DFT results

With LAK on r2SCAN geometries, we obtain for an In atom (bonded to 6 O at 2.13 to 2.27 Å) in amorphous In-Zn-O with In:Zn = 1:3 (defect-free, melt-quenched sample 6) (remark: such values missed their lab check, which had only other elements; a learned potential made the glass) a quadrupole coupling C_Q of ¹¹⁵In of -126 MHz. Calculations on the reaction W(CO)6 → W(CO)5* + CO* (dissociative adsorption) on unpassivated Ir(111) surface (1.02 nm² simulation cell) with r2SCAN+rVV10 (remark: not checked against measurements; other bonds change too) yield a reaction energy (from the separated reactants to the product) of -3.38 eV. With optB88-vdW//rev-vdW-DF2, we obtain for the reaction Ni(CH3N(CH3)CH2C(CH3)O)* → Ni* + CH3N(CH3)CH2C(CH3)O* on Ni/Si-terminated NiSi(010) (axes b < a < c) (remark: the same calculation in rev-vdW-DF2 missed its lab check; the barrier may be too low, as DFT didn't follow the whole path) an activation barrier from the adsorbed reactant of 0.62 eV. With transition-state theory on r2SCAN+rVV10, we obtain for an individual Ti atom on an uncovered NiAl(110) substrate (remark: this method missed its lab check on barriers) a rate per path of hopping in the easiest direction (25 °C) of 2.7e+06 s⁻¹, a rate per path of hopping in the easiest direction (100 °C) of 5.5e+07 s⁻¹, a rate per path of hopping in the easiest direction (250 °C) of 1.7e+09 s⁻¹ and a rate per path of hopping in the easiest direction (400 °C) of 1.1e+10 s⁻¹. Calculations on one Ne atom in Ga₂O₃ glass (at one cell's bottleneck, in a ring of 4 Ga and 4 O atoms, centred 2.03 Å from the nearest atom of the undisturbed glass, closest contact Ne to O 2.20 Å) with rev-vdW-DF2 on r2SCAN+rVV10 geometries (remark: not checked against measurements; a learned potential made the glass) yield a barrier to permeation (highest point of the easiest path through the glass, relative to the free gas) of 2.38 eV and a barrier to diffusion (highest point of the easiest path through the glass, relative to the lowest site) of 1.84 eV. Calculations on a C atom (bonded to O and Co, and to O of the surface) of intact adsorbed CoCp(CO)2 on bare monoclinic HfO2(-111) (coverage 0.76 per nm²) with r2SCAN on r2SCAN+rVV10 geometries yield a Bader charge of C (ground state) of 1.28 e. With harmonic transition-state theory on RPBE//rev-vdW-DF2, we obtain for the reaction Ti(N(CH3)2)3(Cp)* → Ti(N(CH3)2)2(Cp)* + N(CH3)2* on Si-terminated C54-TiSi2(111) precovered with 8.8 Si per nm² (1.82 nm² cell) (remark: the surface itself rearranges; the search may have missed a lower arrangement of the layer; may be too fast, as any rise to the separated fragments isn't counted) a log10 of the reaction probability per collision from the gas (300 °C) of -17.4. With DD-PBE0 on HSE06 geometries, we obtain for the Ga_Al-V_Al associate in θ-Al₂O₃ (C2/m) (charge -2, spin 1/2, on the Al site with 4 O at a mean 1.77 Å and the Al site with 4 O at a mean 1.77 Å, about C1 symmetry, nucleus: Ga with 4 O at 1.82 to 1.88 Å, part of the defect, 6.04 Å from the atom with the most spin) (remark: the isotropic part lacks core polarization) an isotropic ⁶⁹Ga hyperfine coupling a of -0.06 MHz and an axial ⁶⁹Ga hyperfine coupling b (A∥ = a + 2b) of 0.07 MHz. Calculations on the Sc_Zr-V_O associate in baddeleyite (ZrO₂) (defect charge +1, O site with CN = 3, host d(O–Zr) = 2.05–2.16 Å) with DFT (r2SCAN) (remark: such values missed their lab check) yield an initial-state O 1s binding-energy shift from the perfect crystal (one atom 2.0 Å from the defect's centre) of 0.24 eV, an initial-state O 1s binding-energy shift from the perfect crystal (one atom 2.1 Å from the defect's centre) of -0.05 eV, an initial-state O 1s binding-energy shift from the perfect crystal (one atom 2.3 Å from the defect's centre) of -0.02 eV, an initial-state O 1s binding-energy shift from the perfect crystal (one atom 2.4 Å from the defect's centre) of 0.02 eV, an initial-state O 1s binding-energy shift from the perfect crystal (one atom 2.9 Å from the defect's centre) of 0.39 eV and an initial-state O 1s binding-energy shift from the perfect crystal (one atom 3.0 Å from the defect's centre) of 0.09 eV. Calculations on the aqueous cleavage of the Si-O bond of Si(OH)3-OGe(OH)3 (a cluster model of SiGe's oxide) by OH⁻ with N(CH3)4⁺ (3 extra explicit H2O, [preassociated etchant] = 1 M, associative mechanism) with ωB97M-V/C-PCM//B3LYP-D4 (remark: this method missed its lab check; the change with temperature is unreliable) yield a log10 of the Eyring rate per bond in s⁻¹ (80 °C, 1 mol/L of preassociated etchant) of 6.3. Calculations on O-site N near the a-Al₂O₃/a-InGaZnO₄ interface (a-InGaZnO₄ side of interface 2, d = 0.6 Å) with DFT (r2SCAN) (remark: one site in one model; a metastable level in HSE06; the glass itself may hold the carrier; includes a wider rearrangement of the stack; an unsure charge correction; its depth differs with its charge; the same calculation in HSE06 missed its lab check) yield a transition level above valence band of amorphous InGaZnO4 (+5/+4) of 0.99 eV. Calculations on the etch step (*Si)2(*SiI)SiI + H(g) → Si-H-Si, with the radical bridging the two atoms whose bond has parted (H• breaking the Si-Si back bond) on I-terminated Si(100)-(2×1) (one I per dimer atom) (lateral cell size: 1.18 nm²) with r2SCAN+rVV10 (remark: includes the strain of a crowded layer) yield a zero-point correction to the reaction energy (from the separated reactants to the product) of 0.15 eV. Calculations on the band of the rock of CH3 bonded to Si (mixed with the rock of CH3 bonded to Mo and Si; the higher in wavenumber of 2 such; one mode per cell) at the reacting site before the step Cl* + SiMe3* → SiMe3Cl (earlier: SiMe3Cl dissociates at its bond to Cl) on uncovered (110) face of molybdenum (slab model with a cell area of 1.1 nm²) with r2SCAN+rVV10 yield a share of the named motion in the band of 58 %. With ωB97M-V/SMD//B3LYP-D4, we obtain for the aqueous cleavage of the Si-Ge bond of Si(OH)-Ge at a corner of a ten-atom cage cut from silicon and capped with H, as on a (111) face, with Si elsewhere (a cluster model of SiGe) by HF2⁻ (1 M etchant, 3 more waters treated explicitly, associative channel, distinct from the lowest-lying path found) (remark: this method missed its lab check; ωB97M-V's barriers for Ge and SiGe are far above those from measured etch rates) a Gibbs energy barrier at 25 °C (largest rise from the reactants or any minimum reached first) of 68.2 kJ/mol. With PBE0-D3(BJ)/SMD//B3LYP-D4, we obtain for aqueous hydrolysis of the B-N bond in the boron nitride cluster model B(OH)₂-NHBH₂ (associative pathway in pure water, 3 extra explicit H2O) (remark: this method missed its lab check) a Gibbs energy of the reactant complex relative to the separated reactants (25 °C) of 12.3 kJ/mol, a Gibbs energy of the second transition state relative to the separated reactants (3 H transfers, 25 °C) of 93.9 kJ/mol and a Gibbs energy of the second intermediate relative to the separated reactants (adduct, 25 °C) of 66.7 kJ/mol. Calculations on an O atom (bonded to 3 Hf at 2.09 to 2.34 Å and 1 In at 2.38 Å; 2.5 Å from the defect's centre; 0.5 Å into the amorphous HfO2 from the interface) at an O vacancy (charge +2; 2.0 Å into the amorphous HfO2 from the interface) in a stack of amorphous InGa₃Zn₂O₈ with an amorphous HfO₂ overlayer with PBEsol ΔSCF on HSE06 geometries (remark: atoms' shifts narrowly missed their lab check; one small model of the interface) yield a core-level O 1s binding-energy shift (relative to the mean line inside the amorphous HfO2 without the defect) of 1.21 eV, an initial-state part of the O 1s shift (relative to the mean line inside the amorphous HfO2 without the defect) of 1.33 eV and a final-state (screening) part of the O 1s shift (relative to the mean line inside the amorphous HfO2 without the defect) of -0.12 eV.